First-principles data

trigonal YCsTe₂ in P3̄m1 | PBEsol | static dielectric constant ε0 13.6